{"compound": "potassium arsenide KAs", "space_group": "P2_12_12_1", "system": "(001) facet, film thickness 5.8 Å", "method": "HSE", "IP [eV]": 2.28}
{"compound": "Pb2Sn2S3Te", "space_group": "P-1", "system": "(100) facet, film thickness 20.7 Å", "method": "HISS", "remark": "doubtful: the cells may differ in a second way, such as a distortion that only some of them made, so their differences needn't come from the stated change", "IP [eV]": 4.74}